First-principles data

When HfCl4 adsorbed on a full inhibitor layer of benzotriazole (bound by benzotriazole + OH* → C6H4N3* + H2O; 4.2 per nm²), less one molecule per cell, on amorphous HfO₂ with 6.7 OH/nm² (1.19 nm² supercell) is calculated with rev-vdW-DF2//r2SCAN+rVV10 (remark: not checked against measurements; it binds more strongly between the inhibitors; one patch of a glass that a learned potential made), the adsorption energy of the intact molecule, negative when bound is -0.88 eV.